First-principles data

At the r2SCAN+D3(BJ) level, Hf2PtS6 (P-3m1) (+1% uniaxial strain along [11-20]) shows a strain-induced change in total energy of 1.005 meV atom⁻¹ and a uniaxial stress (tension positive) of 1.522 GPa.
At the r²SCAN level, TiMo4AlC2 (P-6m2) shows an average volume per atom of 13.5 A^3/atom.
At the HSE06 level, HgMg₃SeTe₃ (P3m1) (remark: without LO-TO splitting) shows a highest phonon wavenumber at q = 0 (without LO–TO splitting) of 298 1/cm.
According to HISS, MgScPtAu (F-43m) has a bulk modulus B of 118 GPa.
According to SevenNet-0 (machine-learned potential), MgCoGa (I4mm) (remark: doubtful: it relaxed to a cell whose proportions differ from the given one's by over 8%) has a formation energy of -0.16 eV per atom.
According to PBEsol, PbSn₄Te₅ (R3̄m) has a second-order elastic constant C44 of 49.08 GPa, a Poisson's ratio (Voigt–Reuss–Hill average) of 0.242, a polycrystalline longitudinal elastic wave velocity v_l of 3.505 km/s, a transverse wave speed c_T in a polycrystalline solid of 2.046 km/s and a θ_D from elastic constants of 213.7 K.
According to PBEsol, SrAlB₂O₆ (R3̄) (on the lattice of SrInB2O6) (remark: without LO-TO splitting) has a highest phonon wavenumber at q = 0 (without LO–TO splitting) of 1204 1/cm.
At the HSE06 level, HfRuC (P6̄2m) (remark: doubtful: it includes the strain energy of another functional's geometry) shows a formation energy of -0.41 eV per atom.
At the HSE06 level, LaCu₂InO₄ (P3̄m1) (-3% biaxial strain in the (0001) plane) shows a calculated lowest direct band-gap energy E_dir of 2.695 eV, a strain-induced change in total energy of 15.95 meV atom⁻¹ and a mean in-plane stress σ_∥ (positive = tensile) of -5.470 GPa.
At the PET-OMat-S+D3(BJ) (machine-learned potential) level, CdZnGeS₄ (I4̄) shows a bulk modulus B of 43 GPa.
According to r²SCAN, La₂TeH₄ (R3̄m) has a lowest ω_opt(Γ) (< 0 if imaginary) of 80.60 1/cm.
At the HSE06 level, Cu2HgSnSe3Te (Cm) (-1.5% biaxial strain in the (010) plane, other dimensions held) (remark: doubtful) shows a calculated lowest direct band-gap energy E_dir of 0.387 eV.
At the PBEsol level, KLaGeF₆ (P3) shows a formation energy of -3.16 eV per atom.
According to PBEsol, ordered AlP₀.₈Sb₀.₂ (R3m) has a second-order elastic constant C33 of 151.6 GPa, a second-order elastic constant C44 of 34.28 GPa, a Poisson's ratio (Voigt–Reuss–Hill average) of 0.288, a Vickers hardness predicted by an empirical model of 5.699 GPa, a polycrystalline longitudinal elastic wave velocity v_l of 6.641 km/s and a transverse wave speed c_T in a polycrystalline solid of 3.623 km/s.
According to r²SCAN, TiNbPtAl₃ (Amm2) has an average volume per atom of 15.6 A^3/atom.
At the PBEsol+DMFT level, NiIn₂ (Fm3̄m) (on the lattice of PdIn2) shows a maximum dynamically screened moment of a d shell in the paramagnetic state of 0.057 μ_B, a maximum short-time (τ = 0) d-shell moment of 0.962 μ_B and a m*/m_band of 1.207.